DFT results

GaN, substitutional O on the N site, charge +1, atom: Ga with 3 N at 1.92 Å and 1 O at 2.03 Å, 2.0 Å from the defect | r2SCAN | ground-state Bader charge of Ga: 1.65 e | defect-induced change in the Bader charge on gallium: 0.04 e
InGaZnO4 (P2/m), Ga on In's site, Ga and Zn ordered in rows, charge 0, on the In site with 6 O at 2.17 to 2.23 Å | r2SCAN | Ga Bader charge (one atom, 0.0 Å from the defect center): 1.95 e | 4-atom average of the O net atomic charge (Bader) at 2.0 Å from the defect center: -1.28 e | 2-atom average of the O net atomic charge (Bader) at 2.1 Å from the defect center: -1.30 e | 2-atom average of the In net atomic charge (Bader) at 3.2 Å from the defect center: 1.93 e | 4-atom average of the In net atomic charge (Bader) at 3.3 Å from the defect center: 1.94 e | 2-atom average of the O net atomic charge (Bader) at 3.4 Å from the defect center: -1.29 e